First-principles data

Formula & Theory & Remark & Forward activation barrier from the adsorbed reactant [eV] & Apparent activation barrier, referenced to the gas-phase reactant [eV] \\
\hline
CH$_3$CHCH$_2$(ads) → CH$_2$CHCH$_2$(ads) + H(ads) on the Mo(110) surface & r²SCAN+rVV10//rev-vdW-DF2 & the same calculation in rev-vdW-DF2 missed its lab check & 0.33 & -1.65 \\
scission of chemisorbed CH$_3$C(CH$_2$)OH into adsorbed CH$_3$C(CH)OH and adsorbed H on CsCl-type RuSi(110) with Ru/Si termination & r²SCAN+rVV10//rev-vdW-DF2 & the same calculation in rev-vdW-DF2 missed its lab check & 1.07 & 0.03 \\